We ran rVV10 on monoclinic Sn2MgO2Cl2 (space group No. 12) and found that its min. optical phonon freq. at Γ (imag. as negative) is 83.70 cm⁻¹.
We ran HISS on YNbN2 (space group P63/mmc) (+4.5% biaxial strain in the (0001) plane) and found that its min. optical phonon freq. at Γ (imag. as negative) is 111.8 cm⁻¹.
We ran PBEsol on monoclinic NiPt2Au9 (space group No. 12) (+1.5% biaxial strain in the (001) plane) and found that its min. optical phonon freq. at Γ (imag. as negative) is 47.03 cm⁻¹.
We ran PBEsol on rhombohedral Rb4ZnAs2 (space group No. 166) and found that its min. optical phonon freq. at Γ (imag. as negative) is 31.13 cm⁻¹.
When Sc3GeSe2 (space group Immm) (-1.5% uniaxial strain along [100]) is calculated with HSE06, the min. optical phonon freq. at Γ (imag. as negative) is 108.2 cm⁻¹.
When monoclinic KTlTeSe4 (space group No. 8) (+2.4% biaxial strain in the (001) plane, other dimensions held) is calculated with PBEsol, the min. optical phonon freq. at Γ (imag. as negative) is 27.24 cm⁻¹.
When Zr2SnS2Se4 (space group P3m1) (-1.2% uniaxial strain along [11-20]) is calculated with rVV10, the min. optical phonon freq. at Γ (imag. as negative) is 21.27 cm⁻¹.
We ran PBEsol on ScIn3O6 (space group R3) (on the lattice of YIn3O6) and found that its min. optical phonon freq. at Γ (imag. as negative) is 120.2 cm⁻¹, its average high-frequency dielectric constant is 5.100, its isotropically averaged refractive index n(λ → ∞) is 2.258 and its optical birefringence (extraordinary minus ordinary) is -0.074.
We ran r2SCAN on Nb2Cu3 (space group Immm) and found that its min. optical phonon freq. at Γ (imag. as negative) is 62.97 cm⁻¹.
We ran r2SCAN on tetragonal BeCd3Se4 (space group No. 121) and found that its min. optical phonon freq. at Γ (imag. as negative) is 50.13 cm⁻¹, its average high-frequency dielectric constant is 6.339 and its isotropically averaged refractive index n(λ → ∞) is 2.518.
We ran PBEsol on tetragonal Ba2ZnAgN (space group No. 123) and found that its min. optical phonon freq. at Γ (imag. as negative) is 38.65 cm⁻¹.
We ran HSE06 on rhombohedral Hf2ZnN (space group No. 166) (+1.2% biaxial strain in the (0001) plane) and found that its min. optical phonon freq. at Γ (imag. as negative) is 116.0 cm⁻¹.
When YHfAu4 (space group P4/mmm) is calculated with PET-OMAD-S (machine-learned potential), the min. optical phonon freq. at Γ (imag. as negative) is 60.64 cm⁻¹.
We ran PBEsol on Ta4CuAgAl6 (space group C2/m) and found that its min. optical phonon freq. at Γ (imag. as negative) is 76.95 cm⁻¹.
When CsRbTl2Hg2S4 (space group P2) is calculated with r²SCAN+D4, the min. optical phonon freq. at Γ (imag. as negative) is 12.17 cm⁻¹, the average high-frequency dielectric constant is 4.784 and the isotropically averaged refractive index n(λ → ∞) is 2.187.
When tetragonal NbRu2Mo5 (space group No. 139) is calculated with PBEsol, the min. optical phonon freq. at Γ (imag. as negative) is -103.2 cm⁻¹.
When tetragonal HfTaIn4 (space group No. 123) is calculated with HISS+SOC, the min. optical phonon freq. at Γ (imag. as negative) is 63.65 cm⁻¹.
We ran r2SCAN on orthorhombic Hf2AlSi2 (space group No. 71) (-0.8% biaxial strain in the (010) plane) and found that its min. optical phonon freq. at Γ (imag. as negative) is 93.62 cm⁻¹.
When trigonal Al3BN3P (space group No. 156) is calculated with PBEsol+D3(BJ)-ATM, the min. optical phonon freq. at Γ (imag. as negative) is 133.3 cm⁻¹.
When orthorhombic MgCd2Zn3Se6 (space group No. 25) is calculated with PET-OMAD-S+D3(BJ) (machine-learned potential), the min. optical phonon freq. at Γ (imag. as negative) is 29.82 cm⁻¹, the average lattice thermal conductivity at room temperature is 4.128 W/(m·K) and the Tr(κL)/3 at room temperature with zero isotopic mass variance is 4.226 W/(m·K).
When Mg2PbSnTe4 (space group Pmm2) is calculated with r2SCAN, the min. optical phonon freq. at Γ (imag. as negative) is -30.64 cm⁻¹.
We ran HSE06+D3(BJ) on HfZrSe2Te2 (space group P-3m1) and found that its min. optical phonon freq. at Γ (imag. as negative) is 30.05 cm⁻¹.
We ran PBEsol on monoclinic Ag2HgGeS2Te2 (space group No. 5) (-4.5% uniaxial strain along [010], other dimensions held) and found that its min. optical phonon freq. at Γ (imag. as negative) is 22.68 cm⁻¹.
We ran SevenNet-0 (machine-learned potential) on Ca4As2BrI (space group R-3m) and found that its min. optical phonon freq. at Γ (imag. as negative) is 30.88 cm⁻¹.